Computed values

crystal	symmetry	system	functional	remark	energy relative to the P-3m1 order with 20% unlike pairs [meV/atom]
W<sub>2</sub>S<sub>3</sub>Se	P-6m2, hexagonal	P-6m2 order with 20% unlike pairs	r2SCAN	doubtful: it includes the strain energy of another functional's geometry	-0.025
W<sub>2</sub>SSe<sub>3</sub>	P-3m1, trigonal	P-3m1 order with 5% unlike pairs	PBE+D3(BJ)	-	0.141